Calculated properties

## aluminium nitride, magnesium replacing aluminum neighboring zirconium replacing aluminum (Mg_Al–Zr_Al), charge state +1, total spin 1/2, point group approx. Cs
PBEsol on HSE06 geometries results
total aluminum spin population: 0.01 electrons
total magnesium spin population: 0.02 electrons
total nitrogen spin population: 0.96 electrons
total zirconium spin population: 0.00 electrons